Computed values

r2SCAN on HSE06 geometries gives gold replacing aluminum in alpha-aluminum(III) oxide (R3̄c, rhombohedral) (charge 0, spin 1, about C3 symmetry, nucleus: Au with 6 O at 2.06 to 2.16 Å, part of the defect and with the most spin) (remark: transition-metal guests' couplings missed their lab check; the orbital term is left out, and may be large) an isotropic hyperfine parameter a for ¹⁹⁷Au of -128 MHz and a ¹⁹⁷Au anisotropic hyperfine coupling b (A_∥ = a + 2b) of -1.50 MHz.